With GGA-PBEsol, we obtain for cubic HfVMn₂ [No. 225] a formation energy of -0.10 eV atom⁻¹.
With HSE06 hybrid DFT, we obtain for otavite (CdCO3) [R-3c] a calculated band gap of 4.83 eV.
Calculations on rhombohedral FeVO₃ [No. 148] with r2SCANh yield a calculated band gap of 0.98 eV.
Calculations on orthorhombic LaRuSn₂ [No. 63] with GGA-PBE yield a shear modulus μ of 33 GPa and a modulus of elasticity of 88 GPa.